DFT results

r2SCAN gives YNbSn (P4/nmm) an unscreened free-electron (Drude) plasma energy of 3.38 eV, a minimum unscreened ħω_p over polarizations of 2.17 eV, an energy of the lowest plasmon mode of 15.15 eV, a solar absorptance α_s (opaque) of 48 %, a VLT (10 nm film) of 21 % and a width of the hyperbolic frequency range of 0.00 eV.